Simulation summary

crystal; space group; functional; E_f [eV per atom]
Sc2Rh4CuPtB2; I4/mmm; PET-MAD-S 1.6 (machine-learned potential); -0.72
Au2ZnGeTe2Se2; P1; vdW-DF-C09; -0.03